* tetragonal perovskite lead(II) titanate: DFT-LDA calculated Eg (direct) 2.182 eV
* Sc₂SeTe₂, two-dimensional (2D) nanosheet: GGA-PBEsol lowest zone-centre optic mode frequency (negative when imaginary) 50.48 cm⁻¹